Relaxed structures from a DFT study of an adlayer of acac on Al/Cu-terminated η2-CuAl(001) (axes b < c < a)

They can include metastable forms and reference structures, such as a clean host or a free molecule. Learned potentials proposed many of the starting structures, and made any amorphous part.

A slab (Al72C25Cu66H35O10), relaxed in rev-vdW-DF2 with the first 96 atoms held:
208
Lattice="12.7364 0 0 -3.9308 11.6078 0 0 0 32.5" pbc="T T F"
Al 2.988 1.012 6
Al 9.356 1.012 6
Cu 0.957 2.48 6.026
Cu 7.325 2.48 6.026
Al 1.677 4.881 6
Al 8.045 4.881 6
Cu -0.354 6.35 6.026
Cu 6.015 6.35 6.026
Al 0.367 8.75 6
Al 6.735 8.75 6
Cu -1.664 10.219 6.026
Cu 4.704 10.219 6.026
Al 0.236 0.08 6.053
Al 6.604 0.08 6.053
Al -1.074 3.949 6.053
Al 5.294 3.949 6.053
Al -2.385 7.819 6.053
Al 3.984 7.819 6.053
Cu 3.058 3.192 7.314
Cu 9.426 3.192 7.314
Cu 1.748 7.061 7.314
Cu 8.116 7.061 7.314
Cu 0.438 10.931 7.314
Cu 6.806 10.931 7.314
Cu 5.284 1.789 7.399
Cu 11.652 1.789 7.399
Cu 3.973 5.659 7.399
Cu 10.341 5.659 7.399
Cu 2.663 9.528 7.399
Cu 9.031 9.528 7.399
Al 0.909 2.464 8.638
Al 7.277 2.464 8.638
Al -0.401 6.334 8.638
Al 5.967 6.334 8.638
Al -1.711 10.203 8.638
Al 4.657 10.203 8.638
Al 3.487 1.181 8.86
Al 9.855 1.181 8.86
Al 2.177 5.05 8.86
Al 8.545 5.05 8.86
Al 0.866 8.919 8.86
Al 7.235 8.919 8.86
Al 4.754 3.767 9.083
Al 11.123 3.767 9.083
Al 3.444 7.636 9.083
Al 9.812 7.636 9.083
Al 2.134 11.505 9.083
Al 8.502 11.505 9.083
Cu 1.69 0.572 10.321
Cu 8.059 0.572 10.321
Cu 0.38 4.442 10.321
Cu 6.748 4.442 10.321
Cu -0.93 8.311 10.321
Cu 5.438 8.311 10.321
Cu 2.605 3.039 10.406
Cu 8.974 3.039 10.406
Cu 1.295 6.908 10.406
Cu 7.663 6.908 10.406
Cu -0.015 10.777 10.406
Cu 6.353 10.777 10.406
Al 3.986 1.35 11.72
Al 10.354 1.35 11.72
Al 0.37 2.282 11.668
Al 6.738 2.282 11.668
Cu 4.707 3.75 11.694
Cu 11.075 3.75 11.694
Al 2.676 5.219 11.72
Al 9.044 5.219 11.72
Al -0.941 6.151 11.668
Al 5.427 6.151 11.668
Cu 3.397 7.62 11.694
Cu 9.765 7.62 11.694
Al 1.366 9.088 11.72
Al 7.734 9.088 11.72
Al -2.251 10.02 11.668
Al 4.117 10.02 11.668
Cu 2.086 11.489 11.694
Cu 8.455 11.489 11.694
Cu 1.75 0.593 12.982
Cu 8.119 0.593 12.982
Cu 0.44 4.462 12.982
Cu 6.808 4.462 12.982
Cu -0.87 8.331 12.982
Cu 5.498 8.331 12.982
Cu 2.666 3.059 13.067
Cu 9.034 3.059 13.067
Cu 1.355 6.928 13.067
Cu 7.723 6.928 13.067
Cu 0.045 10.798 13.067
Cu 6.413 10.798 13.067
Al 4.659 3.734 14.305
Al 11.028 3.734 14.305
Al 3.349 7.604 14.305
Al 9.717 7.604 14.305
Al 2.039 11.473 14.305
Al 8.407 11.473 14.305
Al 7.198 2.443 14.515
Al 0.884 2.467 14.591
Al -0.406 6.325 14.637
Al 5.922 6.323 14.559
Al -1.738 10.17 14.582
Al 4.64 10.189 14.602
Al 3.469 1.167 14.702
Al 9.818 1.196 14.7
Al 2.143 5.034 14.709
Al 8.538 5.028 14.704
Al 0.847 8.902 14.726
Al 7.218 8.908 14.685
Cu 11.806 1.842 16.042
Cu 4.108 5.748 16.033
Cu 9.191 9.573 16.044
Cu 1.264 0.427 16.084
Cu 7.596 0.385 16.11
Cu 5.453 1.818 16.059
Cu 6.282 4.308 16.13
Cu 10.507 5.742 16.125
Cu 4.997 8.166 16.119
Cu 2.827 9.569 16.104
Cu -0.086 4.275 16.183
Cu -1.377 8.14 16.177
Cu 9.71 1.059 17.148
Al 3.91 3.512 17.071
Cu 8.427 5.01 17.147
Cu 7.088 8.935 17.144
Cu 3.34 1.129 17.171
Al 7.785 2.618 17.187
Cu 1.969 5.079 17.173
Cu 0.757 8.815 17.207
Al 10.488 3.508 17.398
Al 6.453 6.527 17.372
Al -1.239 10.349 17.418
Al 7.857 11.289 17.376
Al 2.825 7.416 17.496
Al 5.002 10.293 17.539
Al 1.505 11.288 17.497
Al 1.25 2.568 17.575
Al 9.143 7.471 17.562
Al -0.132 6.43 17.685
O 12.475 0.335 18.939
O -2.028 9.81 18.949
O 5.943 6.287 19.078
O 5.843 0.221 19.199
O 10.91 3.621 19.151
O 3.451 7.304 19.214
O 4.279 10.188 19.19
O 1.17 2.696 19.377
O -0.659 6.249 19.437
O 9.165 7.537 19.39
H 6.446 3.592 19.752
C 5.599 5.514 20.042
H 2.712 0.343 20.222
C 12.164 0.429 20.188
H 8.855 2.455 20.209
C -2.15 10.028 20.21
C 10.469 3.856 20.338
H 7.593 4.805 20.325
C 3.395 6.61 20.296
H 7.24 10.153 20.318
H 6.175 11.564 20.267
C 6.562 4.447 20.447
C 3.99 10.05 20.432
C 6.072 0.136 20.46
C 9.033 8.108 20.546
C 0.876 2.413 20.602
C -1.141 6.091 20.621
H 1.338 6.39 20.57
H 5.449 8.493 20.622
C 4.376 5.692 20.696
C 7.123 11.183 20.688
H 4.618 1.696 20.782
H -0.211 10.616 20.806
C -1.235 11.03 20.83
C 0.046 1.371 21.021
C 9.572 2.825 20.962
C -3.05 9.27 20.968
C 10.822 4.999 21.054
C 2.183 6.817 21.13
H 7.146 7.268 21.113
C 2.992 10.806 21.063
H 1.979 7.894 21.227
H -0.461 8.058 21.203
C 5.401 1.165 21.34
H 10.177 1.963 21.277
C 4.821 9.113 21.27
H 2.542 3.482 21.406
H 6.389 4.098 21.473
H 0.989 4.325 21.535
C 8.155 7.386 21.532
C 1.472 3.34 21.622
H 4.191 5.117 21.604
H 6.15 1.897 21.678
H 8.551 6.372 21.703
C -0.83 7.138 21.668
H 9.036 3.216 21.838
H 7.062 11.187 21.785
H 4.186 8.47 21.894
H -1.505 11.269 21.867
H -3.185 9.559 22.011
H 5.462 9.682 21.959
H -0.175 1.314 22.087
H 10.467 5.054 22.085
H 2.253 6.348 22.12
H 4.972 0.702 22.241
H 2.955 10.744 22.154
H -1.722 7.365 22.264
H -0.067 6.76 22.366
H 8.087 7.917 22.49
H 1.341 2.971 22.648

A slab (Al72C30Cu66H42O12), relaxed in rev-vdW-DF2 with the first 96 atoms held:
222
Lattice="12.7364 0 0 -3.9308 11.6078 0 0 0 32.5" pbc="T T F"
Al 2.988 1.012 6
Al 9.356 1.012 6
Cu 0.957 2.48 6.026
Cu 7.325 2.48 6.026
Al 1.677 4.881 6
Al 8.045 4.881 6
Cu -0.354 6.35 6.026
Cu 6.015 6.35 6.026
Al 0.367 8.75 6
Al 6.735 8.75 6
Cu -1.664 10.219 6.026
Cu 4.704 10.219 6.026
Al 0.236 0.08 6.053
Al 6.604 0.08 6.053
Al -1.074 3.949 6.053
Al 5.294 3.949 6.053
Al -2.385 7.819 6.053
Al 3.984 7.819 6.053
Cu 3.058 3.192 7.314
Cu 9.426 3.192 7.314
Cu 1.748 7.061 7.314
Cu 8.116 7.061 7.314
Cu 0.438 10.931 7.314
Cu 6.806 10.931 7.314
Cu 5.284 1.789 7.399
Cu 11.652 1.789 7.399
Cu 3.973 5.659 7.399
Cu 10.341 5.659 7.399
Cu 2.663 9.528 7.399
Cu 9.031 9.528 7.399
Al 0.909 2.464 8.638
Al 7.277 2.464 8.638
Al -0.401 6.334 8.638
Al 5.967 6.334 8.638
Al -1.711 10.203 8.638
Al 4.657 10.203 8.638
Al 3.487 1.181 8.86
Al 9.855 1.181 8.86
Al 2.177 5.05 8.86
Al 8.545 5.05 8.86
Al 0.866 8.919 8.86
Al 7.235 8.919 8.86
Al 4.754 3.767 9.083
Al 11.123 3.767 9.083
Al 3.444 7.636 9.083
Al 9.812 7.636 9.083
Al 2.134 11.505 9.083
Al 8.502 11.505 9.083
Cu 1.69 0.572 10.321
Cu 8.059 0.572 10.321
Cu 0.38 4.442 10.321
Cu 6.748 4.442 10.321
Cu -0.93 8.311 10.321
Cu 5.438 8.311 10.321
Cu 2.605 3.039 10.406
Cu 8.974 3.039 10.406
Cu 1.295 6.908 10.406
Cu 7.663 6.908 10.406
Cu -0.015 10.777 10.406
Cu 6.353 10.777 10.406
Al 3.986 1.35 11.72
Al 10.354 1.35 11.72
Al 0.37 2.282 11.668
Al 6.738 2.282 11.668
Cu 4.707 3.75 11.694
Cu 11.075 3.75 11.694
Al 2.676 5.219 11.72
Al 9.044 5.219 11.72
Al -0.941 6.151 11.668
Al 5.427 6.151 11.668
Cu 3.397 7.62 11.694
Cu 9.765 7.62 11.694
Al 1.366 9.088 11.72
Al 7.734 9.088 11.72
Al -2.251 10.02 11.668
Al 4.117 10.02 11.668
Cu 2.086 11.489 11.694
Cu 8.455 11.489 11.694
Cu 1.75 0.593 12.982
Cu 8.119 0.593 12.982
Cu 0.44 4.462 12.982
Cu 6.808 4.462 12.982
Cu -0.87 8.331 12.982
Cu 5.498 8.331 12.982
Cu 2.666 3.059 13.067
Cu 9.034 3.059 13.067
Cu 1.355 6.928 13.067
Cu 7.723 6.928 13.067
Cu 0.045 10.798 13.067
Cu 6.413 10.798 13.067
Al 4.659 3.734 14.305
Al 11.028 3.734 14.305
Al 3.349 7.604 14.305
Al 9.717 7.604 14.305
Al 2.039 11.473 14.305
Al 8.407 11.473 14.305
Al 0.893 2.438 14.566
Al 7.233 2.48 14.601
Al -0.409 6.315 14.599
Al 5.934 6.308 14.583
Al -1.74 10.172 14.567
Al 4.609 10.207 14.572
Al 3.492 1.165 14.711
Al 9.846 1.192 14.668
Al 2.17 5.03 14.669
Al 8.518 5.048 14.697
Al 0.858 8.906 14.705
Al 7.222 8.921 14.678
Cu 11.853 1.817 16.038
Cu 4.102 5.753 16.037
Cu 9.206 9.563 16.046
Cu 1.276 0.398 16.099
Cu 7.629 0.447 16.11
Cu 5.461 1.869 16.14
Cu -0.068 4.268 16.095
Cu 10.495 5.711 16.054
Cu -1.354 8.137 16.113
Cu 5.002 8.181 16.071
Cu 2.823 9.594 16.085
Cu 6.269 4.272 16.2
Cu 9.844 1.006 17.09
Cu 8.42 4.947 17.147
Cu 1.958 5.168 17.097
Cu 7.147 8.835 17.125
Cu 3.361 1.19 17.172
Cu 0.75 8.885 17.169
Al 1.282 2.606 17.437
Al 10.514 3.514 17.41
Al 6.402 6.476 17.396
Al 5.11 10.309 17.397
Al -1.264 10.367 17.399
Al 7.876 2.525 17.526
Al 3.913 3.684 17.466
Al -0.081 6.461 17.516
Al 9.198 7.384 17.505
Al 2.845 7.498 17.643
Al 7.964 11.226 17.56
Al 1.543 11.347 17.601
H 5.79 3.005 18.703
O 5.328 6.721 18.863
O -1.952 9.554 18.906
O 4.143 10.472 18.925
O 0.645 1.815 18.984
O -0.675 5.59 19.037
O 10.667 3.202 19.184
O 3.895 4.271 19.278
O 9.493 7.098 19.291
O 8.224 10.871 19.348
O 5.638 0.234 19.37
O 7.936 2.35 19.402
O 2.815 7.951 19.441
C 5.883 3.28 19.761
H 1.882 5.704 20.088
C 5.509 6.816 20.143
C -1.431 9.298 20.06
C 1.125 1.57 20.164
H 3.113 2.204 20.228
C 4.765 3.973 20.203
C -0.165 5.18 20.158
H 6.09 9.433 20.233
H 0.552 9.958 20.159
C 4.321 10.632 20.191
C 7.11 2.884 20.26
H 7.225 5.542 20.255
H 7.549 7.26 20.342
H -0.639 11.256 20.278
C 11.129 3.174 20.376
H 1.966 3.515 20.444
C 10.112 7.154 20.419
C 8.784 10.984 20.505
C 6.082 0.19 20.587
H 0.8 7.005 20.594
C 3.3 7.874 20.642
C -0.423 10.231 20.596
C 2.158 2.474 20.713
C 0.989 5.932 20.7
C 6.848 6.484 20.681
H 6.292 11.126 20.692
H 9.713 1.654 20.847
C -1.733 8.154 20.791
C 5.627 10.259 20.785
C 0.785 0.441 20.904
C -0.654 4.078 20.853
H 9.483 5.182 20.937
C 4.533 7.327 20.99
C 3.36 11.239 20.994
H 8.189 8.99 21.082
H 4.337 1.247 21.311
H 11.398 1.297 21.339
C 10.628 2.08 21.271
C 9.781 6.106 21.443
H 1.6 8.942 21.462
C 8.508 9.927 21.548
C 4.439 4.305 21.635
C 5.231 0.763 21.701
C 7.588 3.07 21.669
H 8.472 3.72 21.688
H 3.534 4.918 21.683
H 1.191 5.671 21.748
H -0.362 10.167 21.691
H 2.26 2.363 21.801
H 6.851 6.443 21.779
H -1.274 8.064 21.777
C 2.471 8.38 21.804
H 5.531 9.999 21.849
H 1.213 0.374 21.906
H -0.254 3.899 21.853
H 7.898 2.103 22.092
H 5.254 4.852 22.124
H 10.638 5.908 22.096
H 8.95 6.448 22.079
H 4.786 7.361 22.052
H 3.584 11.298 22.061
H 4.28 3.381 22.212
H 9.403 9.742 22.154
H 7.714 10.264 22.233
H 5.802 1.487 22.294
H 10.45 2.444 22.295
H 6.818 3.514 22.308
H 2.128 7.539 22.426
H 0.999 11.574 22.399
H 3.077 9.029 22.451

A slab (Al72C30Cu66H42O12), relaxed in rev-vdW-DF2 with the first 96 atoms held:
222
Lattice="12.7364 0 0 -3.9308 11.6078 0 0 0 32.5" pbc="T T F"
Al 2.988 1.012 6
Al 9.356 1.012 6
Cu 0.957 2.48 6.026
Cu 7.325 2.48 6.026
Al 1.677 4.881 6
Al 8.045 4.881 6
Cu -0.354 6.35 6.026
Cu 6.015 6.35 6.026
Al 0.367 8.75 6
Al 6.735 8.75 6
Cu -1.664 10.219 6.026
Cu 4.704 10.219 6.026
Al 0.236 0.08 6.053
Al 6.604 0.08 6.053
Al -1.074 3.949 6.053
Al 5.294 3.949 6.053
Al -2.385 7.819 6.053
Al 3.984 7.819 6.053
Cu 3.058 3.192 7.314
Cu 9.426 3.192 7.314
Cu 1.748 7.061 7.314
Cu 8.116 7.061 7.314
Cu 0.438 10.931 7.314
Cu 6.806 10.931 7.314
Cu 5.284 1.789 7.399
Cu 11.652 1.789 7.399
Cu 3.973 5.659 7.399
Cu 10.341 5.659 7.399
Cu 2.663 9.528 7.399
Cu 9.031 9.528 7.399
Al 0.909 2.464 8.638
Al 7.277 2.464 8.638
Al -0.401 6.334 8.638
Al 5.967 6.334 8.638
Al -1.711 10.203 8.638
Al 4.657 10.203 8.638
Al 3.487 1.181 8.86
Al 9.855 1.181 8.86
Al 2.177 5.05 8.86
Al 8.545 5.05 8.86
Al 0.866 8.919 8.86
Al 7.235 8.919 8.86
Al 4.754 3.767 9.083
Al 11.123 3.767 9.083
Al 3.444 7.636 9.083
Al 9.812 7.636 9.083
Al 2.134 11.505 9.083
Al 8.502 11.505 9.083
Cu 1.69 0.572 10.321
Cu 8.059 0.572 10.321
Cu 0.38 4.442 10.321
Cu 6.748 4.442 10.321
Cu -0.93 8.311 10.321
Cu 5.438 8.311 10.321
Cu 2.605 3.039 10.406
Cu 8.974 3.039 10.406
Cu 1.295 6.908 10.406
Cu 7.663 6.908 10.406
Cu -0.015 10.777 10.406
Cu 6.353 10.777 10.406
Al 3.986 1.35 11.72
Al 10.354 1.35 11.72
Al 0.37 2.282 11.668
Al 6.738 2.282 11.668
Cu 4.707 3.75 11.694
Cu 11.075 3.75 11.694
Al 2.676 5.219 11.72
Al 9.044 5.219 11.72
Al -0.941 6.151 11.668
Al 5.427 6.151 11.668
Cu 3.397 7.62 11.694
Cu 9.765 7.62 11.694
Al 1.366 9.088 11.72
Al 7.734 9.088 11.72
Al -2.251 10.02 11.668
Al 4.117 10.02 11.668
Cu 2.086 11.489 11.694
Cu 8.455 11.489 11.694
Cu 1.75 0.593 12.982
Cu 8.119 0.593 12.982
Cu 0.44 4.462 12.982
Cu 6.808 4.462 12.982
Cu -0.87 8.331 12.982
Cu 5.498 8.331 12.982
Cu 2.666 3.059 13.067
Cu 9.034 3.059 13.067
Cu 1.355 6.928 13.067
Cu 7.723 6.928 13.067
Cu 0.045 10.798 13.067
Cu 6.413 10.798 13.067
Al 4.659 3.734 14.305
Al 11.028 3.734 14.305
Al 3.349 7.604 14.305
Al 9.717 7.604 14.305
Al 2.039 11.473 14.305
Al 8.407 11.473 14.305
Al 0.899 2.439 14.569
Al 7.223 2.482 14.592
Al -0.416 6.314 14.589
Al 5.935 6.306 14.59
Al -1.744 10.181 14.569
Al 4.618 10.209 14.578
Al 3.482 1.165 14.711
Al 9.857 1.2 14.652
Al 2.173 5.03 14.668
Al 8.517 5.046 14.697
Al 0.86 8.907 14.697
Al 7.216 8.914 14.697
Cu 10.489 5.726 16.046
Cu 9.207 9.546 16.047
Cu 1.256 0.407 16.115
Cu 7.616 0.451 16.097
Cu 11.86 1.834 16.053
Cu 5.436 1.883 16.124
Cu -0.053 4.274 16.082
Cu 4.111 5.733 16.052
Cu -1.357 8.142 16.106
Cu 5.009 8.181 16.085
Cu 2.831 9.586 16.078
Cu 6.277 4.272 16.208
Cu 9.812 1.027 17.054
Cu 1.973 5.163 17.097
Cu 3.328 1.189 17.172
Cu 8.428 4.978 17.152
Cu 7.156 8.836 17.166
Cu 0.751 8.902 17.155
Al 10.53 3.533 17.411
Al 6.399 6.475 17.405
Al 5.105 10.314 17.412
Al -1.283 10.367 17.387
Al 1.251 2.598 17.506
Al 7.878 2.555 17.489
Al 3.881 3.646 17.511
Al -0.052 6.479 17.47
Al 7.923 11.244 17.459
Al 1.529 11.357 17.532
Al 9.229 7.381 17.595
Al 2.837 7.494 17.648
H 5.788 3.021 18.704
O -0.734 5.587 18.93
O 5.274 6.667 18.852
O -1.971 9.54 18.896
O 4.125 10.483 18.934
O 10.752 3.091 19.145
O 8.397 11.396 19.204
O 5.667 0.293 19.269
O 0.917 2.389 19.291
O 7.969 2.417 19.363
O 3.794 4.087 19.384
O 9.489 7.076 19.405
O 2.776 7.938 19.452
C 5.911 3.329 19.75
H 0.666 9.853 19.907
C -1.349 9.266 20.004
C 5.483 6.817 20.123
H -0.478 11.19 20.121
C 7.153 2.955 20.227
C 4.763 3.932 20.244
C -0.409 5.351 20.159
H 7.257 5.62 20.2
C 4.299 10.722 20.191
H 1.66 5.717 20.275
H 7.498 7.351 20.329
H 6.354 11.114 20.309
C -3.74 11.252 20.328
C 1.235 1.921 20.445
C 11.021 3.251 20.391
C -0.26 10.16 20.427
C 6.045 0.267 20.505
H 0.667 7.164 20.454
C 10.086 7.226 20.541
H 5.949 9.405 20.487
C 6.835 6.533 20.647
C 3.284 7.884 20.645
H 8.333 9.227 20.579
C 0.73 6.107 20.732
C -1.675 8.184 20.804
C 5.633 10.42 20.765
C 1.04 0.605 20.88
H 9.747 1.62 20.916
C -1.008 4.332 20.907
H 2.102 3.792 21
C 4.526 7.351 20.977
C 3.311 11.326 20.967
H 4.27 1.356 21.053
C 8.637 10.079 21.199
H 11.468 1.374 21.289
C 10.65 2.109 21.295
H 9.219 5.447 21.396
C 5.134 0.89 21.54
C 1.775 2.868 21.475
H 1.636 9.009 21.489
H -0.108 10.103 21.512
C 7.655 3.128 21.627
H 8.602 3.681 21.617
C 4.535 4.34 21.675
C 9.631 6.406 21.718
H 6.844 6.473 21.742
H 3.662 4.995 21.753
H 0.788 5.993 21.824
H -1.185 8.133 21.779
C 2.481 8.406 21.816
H -3.26 9.795 21.841
H 1.418 0.382 21.88
H 7.799 10.352 21.855
H 5.651 10.533 21.858
H 2.606 2.4 22.02
H -0.772 4.302 21.971
H 4.805 7.415 22.031
H 3.513 11.421 22.036
H 5.67 1.645 22.128
H 7.873 2.144 22.069
H 5.401 4.873 22.082
H 0.997 3.095 22.22
H 4.779 0.134 22.258
H 10.505 2.438 22.335
H 4.374 3.454 22.309
H 6.943 3.657 22.267
H 8.856 6.959 22.273
H 10.464 6.231 22.409
H 2.107 7.569 22.426
H 3.12 9.017 22.468

A slab (Al72C30Cu66H42O12), relaxed in rev-vdW-DF2 with the first 96 atoms held:
222
Lattice="12.7364 0 0 -3.9308 11.6078 0 0 0 32.5" pbc="T T F"
Al 2.988 1.012 6
Al 9.356 1.012 6
Cu 0.957 2.48 6.026
Cu 7.325 2.48 6.026
Al 1.677 4.881 6
Al 8.045 4.881 6
Cu -0.354 6.35 6.026
Cu 6.015 6.35 6.026
Al 0.367 8.75 6
Al 6.735 8.75 6
Cu -1.664 10.219 6.026
Cu 4.704 10.219 6.026
Al 0.236 0.08 6.053
Al 6.604 0.08 6.053
Al -1.074 3.949 6.053
Al 5.294 3.949 6.053
Al -2.385 7.819 6.053
Al 3.984 7.819 6.053
Cu 3.058 3.192 7.314
Cu 9.426 3.192 7.314
Cu 1.748 7.061 7.314
Cu 8.116 7.061 7.314
Cu 0.438 10.931 7.314
Cu 6.806 10.931 7.314
Cu 5.284 1.789 7.399
Cu 11.652 1.789 7.399
Cu 3.973 5.659 7.399
Cu 10.341 5.659 7.399
Cu 2.663 9.528 7.399
Cu 9.031 9.528 7.399
Al 0.909 2.464 8.638
Al 7.277 2.464 8.638
Al -0.401 6.334 8.638
Al 5.967 6.334 8.638
Al -1.711 10.203 8.638
Al 4.657 10.203 8.638
Al 3.487 1.181 8.86
Al 9.855 1.181 8.86
Al 2.177 5.05 8.86
Al 8.545 5.05 8.86
Al 0.866 8.919 8.86
Al 7.235 8.919 8.86
Al 4.754 3.767 9.083
Al 11.123 3.767 9.083
Al 3.444 7.636 9.083
Al 9.812 7.636 9.083
Al 2.134 11.505 9.083
Al 8.502 11.505 9.083
Cu 1.69 0.572 10.321
Cu 8.059 0.572 10.321
Cu 0.38 4.442 10.321
Cu 6.748 4.442 10.321
Cu -0.93 8.311 10.321
Cu 5.438 8.311 10.321
Cu 2.605 3.039 10.406
Cu 8.974 3.039 10.406
Cu 1.295 6.908 10.406
Cu 7.663 6.908 10.406
Cu -0.015 10.777 10.406
Cu 6.353 10.777 10.406
Al 3.986 1.35 11.72
Al 10.354 1.35 11.72
Al 0.37 2.282 11.668
Al 6.738 2.282 11.668
Cu 4.707 3.75 11.694
Cu 11.075 3.75 11.694
Al 2.676 5.219 11.72
Al 9.044 5.219 11.72
Al -0.941 6.151 11.668
Al 5.427 6.151 11.668
Cu 3.397 7.62 11.694
Cu 9.765 7.62 11.694
Al 1.366 9.088 11.72
Al 7.734 9.088 11.72
Al -2.251 10.02 11.668
Al 4.117 10.02 11.668
Cu 2.086 11.489 11.694
Cu 8.455 11.489 11.694
Cu 1.75 0.593 12.982
Cu 8.119 0.593 12.982
Cu 0.44 4.462 12.982
Cu 6.808 4.462 12.982
Cu -0.87 8.331 12.982
Cu 5.498 8.331 12.982
Cu 2.666 3.059 13.067
Cu 9.034 3.059 13.067
Cu 1.355 6.928 13.067
Cu 7.723 6.928 13.067
Cu 0.045 10.798 13.067
Cu 6.413 10.798 13.067
Al 4.659 3.734 14.305
Al 11.028 3.734 14.305
Al 3.349 7.604 14.305
Al 9.717 7.604 14.305
Al 2.039 11.473 14.305
Al 8.407 11.473 14.305
Al 0.893 2.438 14.566
Al 7.233 2.48 14.602
Al -0.409 6.314 14.598
Al 5.934 6.308 14.584
Al -1.74 10.172 14.567
Al 4.609 10.207 14.572
Al 3.492 1.164 14.711
Al 9.846 1.192 14.668
Al 2.171 5.03 14.669
Al 8.517 5.048 14.697
Al 0.858 8.906 14.704
Al 7.221 8.921 14.678
Cu 11.852 1.817 16.038
Cu 4.102 5.753 16.037
Cu 9.206 9.562 16.045
Cu 1.275 0.397 16.099
Cu 7.628 0.447 16.111
Cu 5.46 1.868 16.14
Cu -0.067 4.268 16.094
Cu 10.494 5.71 16.053
Cu -1.355 8.136 16.113
Cu 5.002 8.181 16.072
Cu 2.822 9.594 16.085
Cu 6.269 4.271 16.201
Cu 9.843 1.006 17.089
Cu 8.42 4.944 17.146
Cu 1.958 5.167 17.096
Cu 7.146 8.835 17.125
Cu 3.359 1.188 17.173
Cu 0.749 8.885 17.168
Al 1.281 2.605 17.437
Al 10.515 3.513 17.412
Al 6.401 6.475 17.396
Al 5.109 10.308 17.399
Al -1.268 10.365 17.401
Al 7.876 2.524 17.529
Al 3.912 3.682 17.466
Al -0.08 6.461 17.514
Al 9.197 7.382 17.506
Al 2.844 7.498 17.642
Al 7.962 11.226 17.558
Al 1.541 11.346 17.6
H 5.79 3.007 18.702
O 5.328 6.72 18.864
O -1.958 9.544 18.904
O 4.142 10.472 18.927
O 0.643 1.816 18.984
O -0.675 5.587 19.032
O 10.668 3.195 19.184
O 3.893 4.27 19.277
O 9.488 7.085 19.291
O 8.222 10.872 19.346
O 5.633 0.231 19.369
O 7.935 2.348 19.405
O 2.814 7.952 19.44
C 5.882 3.279 19.761
H 1.881 5.702 20.083
C 5.507 6.813 20.144
C -1.434 9.284 20.057
H 0.55 9.945 20.144
C 1.123 1.569 20.163
H 3.11 2.204 20.226
C 4.763 3.971 20.203
C -0.166 5.18 20.155
H 6.086 9.433 20.241
C 4.318 10.632 20.194
C 7.107 2.881 20.263
H 7.223 5.54 20.255
H -0.641 11.242 20.277
C 11.13 3.173 20.378
H 1.963 3.514 20.447
C 10.107 7.142 20.419
H 7.545 7.259 20.351
C 8.782 10.982 20.503
C 6.075 0.185 20.587
H 0.8 7.006 20.586
C 3.299 7.874 20.642
C -0.422 10.216 20.59
C 2.156 2.473 20.713
C 0.988 5.932 20.695
C 6.844 6.48 20.684
H 6.288 11.128 20.696
C -1.735 8.141 20.788
C 5.623 10.26 20.79
C 0.784 0.439 20.902
H 9.713 1.656 20.854
C -0.655 4.08 20.853
H 9.476 5.172 20.94
C 4.53 7.326 20.99
C 3.353 11.237 20.994
H 8.192 8.986 21.073
H 4.327 1.238 21.308
H 11.398 1.299 21.348
C 10.628 2.083 21.277
C 9.775 6.096 21.445
H 1.602 8.946 21.462
C 8.508 9.922 21.543
C 4.436 4.303 21.635
C 5.222 0.756 21.699
C 7.581 3.062 21.673
H 8.462 3.715 21.698
H 3.531 4.917 21.683
H 1.191 5.674 21.744
H -0.354 10.148 21.683
H 2.259 2.36 21.801
H 6.845 6.434 21.782
H -1.274 8.051 21.773
C 2.469 8.38 21.804
H 1.213 0.371 21.904
H -0.255 3.904 21.853
H 5.525 10.003 21.854
H 7.893 2.095 22.093
H 5.251 4.849 22.125
H 10.632 5.898 22.098
H 8.945 6.441 22.081
H 4.783 7.359 22.052
H 9.403 9.738 22.149
H 3.575 11.294 22.062
H 4.275 3.378 22.211
H 7.713 10.255 22.228
H 5.79 1.482 22.293
H 10.449 2.451 22.299
H 6.808 3.5 22.312
H 2.123 7.538 22.423
H 0.99 11.566 22.396
H 3.077 9.024 22.453
